First-principles data

LiSnTe₂ in C2/c, neutral tin monovacancy, under tin-rich conditions / r2SCAN+rVV10 / defect formation energy: 1.39 eV
RaSrAuSi₃ in Fmmm / DFT (r2SCAN) / net magnetic moment μ: 0.00 μ_B/atom
Ir4Al3Si in I4/mmm / DFT (r2SCAN) / net magnetic moment μ: 0.00 μ_B/atom
Ba₂ZnO₃ in C2/c / derived from the study of a defect (r2SCAN, against HSE06's band edges), and from the study of self-trapping (r2SCAN, with the carrier's self-interaction removed) / energy to replace an electron hole with H⁺: -0.98 eV
hexagonal MnNiGe / DFT (r2SCAN) / calculated density: 7.89 g/cm3 / E_hull (compound itself excluded from the hull): 39 meV per atom / atomisation energy per atom: 4.21 eV/atom / density of states at the Fermi energy: 0.31 per eV per atom
YMgRhIn3 in Pmma, (211) surface / RPBE (remark: on (211), next to Rh) / activation barrier E_a for dissociating gaseous CH₄ on the surface, calculated with the RPBE functional: 1.005 eV / transition-state energy E_TS for dissociative adsorption of CH₄ with the RPBE functional: 1.00 eV
Cu₈Sn₃GeS₁₂ in P1 / B3LYP / average volume per atom: 21.1 Å³/atom
orthorhombic zinc silicon nitride, (100) slab / DFT (r2SCAN) / electron affinity at the semilocal level: 2.54 eV / semilocal IP: 6.41 eV